[LC-ωPBE-D3(BJ)/SMD//B3LYP-D4] Si-Br bond scission by HF in the halogen-etched Si model cluster Si(SiH3)3-Br in water, 3 further explicit waters, etchant at 1 mol/L, associative path (remark: this method missed its lab check; the change with temperature is unreliable): log10(k_Eyring/s⁻¹) per bond at 80 °C with 1 mol/L etchant = 6.8
[hybrid DFT (HSE06)] aluminum nitride, vacancy-Y pair (V_Al–Y_Al), charge -1, spin 1, about Cs symmetry, nucleus: Al with 4 N at 1.86 to 1.89 Å, 1.86 Å from the atom with the most spin, mean of 2 alike (remark: the isotropic part lacks core polarization): aluminum-27 A-tensor principal value closest to zero = -13.3 MHz, ²⁷Al principal hyperfine constant Aii (middle in magnitude) = -14.5 MHz, aluminum-27 A-tensor principal value with the largest magnitude = -14.6 MHz
[DFT (PBEsol)] rutile TiO2 with 1 In for Ti and 1 P for Ti in 16 formula units, lowest arrangement found, stress-free, space group Cm, the ideal rutile cell's axes a ≤ b, single domain at 0 K and fixed strain (remark: the same calculation in r2SCAN+rVV10 missed its lab check; the cell is polar, so this may be a frozen ferroelectric's response; undoped rutile TiO2 comes out much too soft): minimum principal static relative permittivity = 127, intermediate principal static dielectric constant = 128, static dielectric constant εs (largest principal component) = 211
[r²SCAN+rVV10//rev-vdW-DF2] MoCp(CO)2(NO) adsorbed on Mo(321) precovered with 6.6 CO per nm², 1.67 nm² cell (remark: the same calculation in rev-vdW-DF2 missed its lab check on clean surfaces): energy of adsorption (negative = exothermic) = -5.51 eV
[harmonic transition-state theory on rev-vdW-DF2] reaction Al(CH3CH(CH2)CH3)* + H* → Al* + CH3CH(CH3)CH3* on Al-terminated Ni2Al3(10-11) (remark: this method missed its lab check on barriers): log10 of the forward rate coefficient in s⁻¹ per surface site at 200 °C, for unit coverages of the reactants = -6.3, log10 of the forward rate coefficient in s⁻¹ per surface site at 300 °C, for unit coverages of the reactants = -2.9, log10 of the forward rate coefficient in s⁻¹ per surface site at 400 °C, for unit coverages of the reactants = -0.5, log10(k_rev/s⁻¹) at 300 °C, per site at unit coverages = -1.7
[DFT (r2SCAN)] a-In–Ga–Zn–O with cation ratio In:Ga:Zn = 1:4:1, O atom (neighbours Ga at 1.79 Å (which has 4 O), Ga at 1.95 Å (5 O), Zn at 1.97 Å (4 O)), defect-free, quenched sample 6 (remark: not checked against measurements; a learned potential made the glass): O 1s BE shift (initial state only) vs. mean O BE of the defect-free film = -0.29 eV
[ωB97X-D3(BJ)] IrH(CO)4 + HI → IrI(CO)4 + H2 (gas-phase protonolysis): entropy change of the reaction at 298 K and 1 bar = -29.5 J/(mol K), vibrational zero-point term in ΔrH = -7.6 kJ mol⁻¹
[HSE06 on r²SCAN geometries] low-density a-InGaZnO4 model with ρ = 4.75 g·cm⁻³, Zn atom (neighbours O at 1.94, 1.97 and 2.10 Å; nearest metal Ga at 2.76 Å; 4.22 Å from the defect) at an O vacancy holding one H (charge 0; as H on metal; the missing O was bonded to 3 In; nearest metals In at 2.2 Å, In at 2.3 Å, In at 2.4 Å, Zn at 3.2 Å and In at 3.7 Å) (remark: not checked against measurements; a learned potential made the glass; it may ionize in a larger cell; the isotropic part lacks core polarization; this form is never the stable one in HSE06): isotropic part of the ⁶⁷Zn hyperfine interaction = 482 MHz, smallest-magnitude principal value of the ⁶⁷Zn hyperfine tensor = 470 MHz, intermediate-magnitude principal value of the ⁶⁷Zn hyperfine tensor = 472 MHz, principal ⁶⁷Zn hyperfine coupling constant of largest magnitude = 503 MHz
[LC-ωPBE-D3(BJ)/SMD//B3LYP-D4] Ti–O bond cleavage in Ti(OH)3-OTi(OH)3 (a cluster model of TiO2) by H3PO4 in aqueous solution, 2 further explicit waters, etchant at 1 mol/L, a path on which the metal first binds the new group (remark: this method missed its lab check; includes the metal's uptake of water; the metal may hold too few waters; forms with a further bridge, which can be much lower, were left out): relative Gibbs energy of the pre-reactive complex (25 °C, separated reactants as zero) = -21.7 kJ mol⁻¹, Gibbs free energy of the first transition state (Ti-O bond formation) relative to the separated reactants at 25 °C = -19.4 kJ mol⁻¹, relative Gibbs energy ΔG of the intermediate (bond uncleaved, incoming non-water group bound to the metal, 25 °C, separated reactants as zero) = -42.3 kJ mol⁻¹, Gibbs energy at 25 °C of the second transition state, where the titanium–oxygen bond breaks, referenced to infinitely separated reactants = 8.1 kJ mol⁻¹, Gibbs free energy of the product complex relative to the separated reactants at 25 °C = -13.4 kJ mol⁻¹
[LAK on r²SCAN geometries] amorphous ternary oxide containing gallium and zinc in a mole ratio of 2 to 1, O atom (bonded to 3 Ga and 1 Zn at 1.84 to 2.50 Å), defect-free, quenched sample 5 (remark: such values missed their lab check; a learned potential made the glass): C_Q(¹⁷O) = 4.61 MHz
[PBEsol on HSE06 geometries] 4H-silicon carbide, Mg-C pair (Mg_Si–C_Si), 4H polytype, charge 0, spin 1, on the hexagonal site of Si and the quasi-cubic site of Si, about C1 symmetry, nucleus: C with 3 Si at 1.85 to 1.86 Å, with the most spin (remark: the ground state is unsure): isotropic ¹³C hyperfine coupling constant = 35.7 MHz, ¹³C anisotropic hyperfine parameter b (A∥ = a + 2b) = 25.7 MHz, spin density integrated over the atom's Voronoi cell = 0.643 electrons
[hybrid DFT (HSE06)] interstitial-type F defect near the boundary of non-crystalline Al2O3 on non-crystalline InGaZn4O7, 0.9 Å into the amorphous Al2O3 from interface 1, bonded to 1 Al + 1 Ga + 1 Zn at charge -1 (remark: one site in one model; shallow levels aren't counted): charge state stable throughout the band gap of amorphous InGaZn4O7 = -1 e